Simulation summary

| Compound | Symmetry | Case | Method | Remark | Result |
|---|---|---|---|---|---|
| hydroxylated m-HfO₂(1̄11), OH_t = 2.3 nm⁻² and OH_br = 2.3 nm⁻² (t = terminal, br = bridging) | - | reaction O-Sn(NMe2)3* + H2O → O-Sn(NMe2)2(OH)* + HNMe2 (co-reactant's ligand exchange; following O-H* + Sn(NMe2)4 → O-Sn(NMe2)3* + HNMe2; the grafted Sn is bonded to two O of the surface), 1.31 nm² cell | RPBE//r²SCAN+rVV10 | r2SCAN+rVV10 missed its lab check on barriers; a higher saddle may lie on the way; the barrier may be largely the molecule's release from another site | Ea from the adsorbed state 0.68 eV; apparent barrier referenced to separated reactants 0.06 eV; Eb,rev referenced to the adsorbed products 0.95 eV |
| Ga vacancy near the interface of coherently strained Al₀.₂₅Ga₀.₇₅N on GaN(0001) | - | 1.6 Å into the GaN from interface 2, the N face, (000-1), of GaN against Al0.25Ga0.75N, at a site bonded to 4 N | HSE | one site in one model; a broken-symmetry spin state; this method missed its lab check | effective correlation energy U_eff at charge state 0 0.62 eV |
| (2×2)-O/Ru(0001) (0.25 ML, hcp hollow) | - | surface O atom (bonded to Ru, and to Si of the adsorbate; 0.8 Å above the adsorbate-free surface's top heavy atom) beside reacted SiH3(NEt2) (split into C4H11NSi (on O and Ru) and 2 × H (on Ru)), coverage 0.99 per nm² | PBEsol ΔSCF on r²SCAN+rVV10 geometries | its lab check passed, but had no case like this; other products may be lower | BE(O 1s) relative to the Fermi edge with single-line experimental calibration 529.44 eV |
| third transition state in the aqueous cleavage of the Zn-O bond of Zn(OH)(H2O)2-OSn(OH)3 (a cluster model of an oxide of In, Ga, Zn or Sn, such as IGZO or ITO) by HF with H3O⁺ | - | 3 further explicit waters, etchant at 1 mol/L, its parts already together, a path on which the metal first binds the new group; at this point: Zn-O breaks | ωB97M-V/SMD//B3LYP-D4 | - | partial charge on the central Zn from IAO population analysis 1.58 e; q_IAO(leaving O) -0.73 e |
| the reaction Ir(C2H4)2(acac)* → Ir(C2H4)(acac)* + C2H4* on Ir(111) precovered with 5.6 NH per nm² | - | 1.61 nm² cell, acac: acetylacetonate | RPBE//rev-vdW-DF2 | the layer has a lower arrangement that the search missed; the layer rearranges into a higher form than its reference, and a lower one may exist; the search may have missed a lower arrangement of the layer; any barrier to entering the layer is left out | ETS relative to the gas-phase reactant 2.65 eV |
| SiGe (F-43m) at a substitutional Be doping level of 3.7×10²⁰ cm⁻³ (Ge-site dopant fraction x = 1.56%) | - | ordered alloy, periodic array of neutral dopants, at the undoped r2SCAN lattice, no spin-orbit coupling | LAK on r²SCAN geometries | the same calculation in HSE06 missed its lab check | optical effective mass of holes m*_opt 0.349 m0; bare free-carrier plasmon energy 1.70 eV |
| hydrogen interstitial (H_i) in a-In-W-Zn-O with In:W:Zn = 3:1:2 | - | charge -1, as a hydroxyl whose O is bonded to In at 2.12 Å, In at 2.29 Å, In at 2.38 Å, with the next O 1.66 Å from H | r²SCAN | a learned potential made the glass; this method's wavenumbers just missed their lab check | harmonic ν(O-H) 3324 cm⁻¹; r(O–H) 0.982 Å; net Bader charge of H 0.60 e |
| amorphous gallium-zinc oxide (1:1 Ga:Zn) | - | Ga atom (bonded to 4 O; 3.89 Å from the defect) at an O vacancy (charge +2; the missing O was bonded to 2 Ga and 1 Zn; nearest metals Ga at 1.8 Å, Zn at 2.5 Å, Ga at 2.6 Å, Ga at 2.7 Å and Ga at 3.4 Å) | HSE06 on r²SCAN geometries | such values missed their lab check; a learned potential made the glass; includes a lasting rearrangement of the glass | ⁷¹Ga QCC (C_Q) -20.3 MHz |
| a-SiO₂ slab with a surface OH concentration of 4.1 per nm² | - | reaction O-H* + O-Al(OH)2* → (O)2Al(OH)* + H2O (condensation; following O-H* + AlMe3 → O-AlMe2* + CH4 and then O-AlMe2* + H2O → O-AlMe(OH)* + CH4 and then O-AlMe(OH)* + H2O → O-Al(OH)2* + CH4; the grafted Al is bonded to one O and one OH of the surface), 1.45 nm² cell | transition-state theory on HSE06-D3(BJ)//r²SCAN+rVV10 with a CCSD(T) cluster correction | not checked against measurements; one patch of a glass that a learned potential made; the products lie above the transition state | common logarithm of the barrier-crossing rate coefficient in s⁻¹ at 100 °C 3.7; common logarithm of the barrier-crossing rate coefficient in s⁻¹ at 200 °C 5.5; common logarithm of the barrier-crossing rate coefficient in s⁻¹ at 300 °C 6.7; common logarithm of the barrier-crossing rate coefficient in s⁻¹ at 400 °C 7.6 |
| ferroelectric orthorhombic ZrO₂ (space group Pca21) with 6.25% of the anion sites occupied by Se | - | stress-free, Zr32O60Se4 cell, uniform polarization reversal through the tetragonal structure | r²SCAN+rVV10 | not checked against measurements; the tetragonal structure is no minimum here, so the path may pass by others | polarisation switching barrier 194.2 meV per formula unit; energy of the polarization-reversed state with respect to the starting state, for a fixed dopant arrangement -0.1 meV per formula unit; Psp (half the switching charge along c) 61.0 μC/cm² |
| NiSi2 | Fm-3m | dissolved Rh, rich limits set by the pure elements or spontaneous vacancies, ignoring other compounds | r²SCAN | this method missed its lab check; this route is in doubt | equilibrium Ea for Ni-vacancy-assisted diffusion from the ground-state site, Ni-rich 6.04 eV; activation energy for Ni-vacancy-mediated diffusion at equilibrium under Si-rich conditions, referenced to the most stable site 5.64 eV |
| OH/H-terminated AlN(101̄0) (one OH on each surface Al, one H on each surface N) | - | loss peak (mostly the O-H stretch of weakly hydrogen-bonded OH bonded to Al) in the infrared difference spectrum (after less before, reacting groups only, field normal to the surface, 20 cm-1 line width) of the step O-H* + Hf(NMe2)4 → O-Hf(NMe2)3* + HNMe2, 0.9 nm² cell | r²SCAN+rVV10 | noisy force constants; the product may have lower forms | harmonic wavenumber 3751 cm⁻¹ |